According to PBEsol ΔSCF on r2SCAN+rVV10 geometries, a surface Hf atom (bonded to 4 O, and to 2 O of the adsorbate; 0.9 Å below the adsorbate-free surface's top heavy atom) beside intact adsorbed RuO4 on bare m-HfO$_2$(001) surface (adsorbed at a surface density of 0.95 × 10¹⁴ per cm²) (remark: its lab check passed, but had no case like this; the surface is metastable, as it has a lower form; a bond of the surface opens; less sure for a transition metal in a compound) has a ΔE$_B$(Hf 4f7/2) relative to the substrate line of -0.05 eV.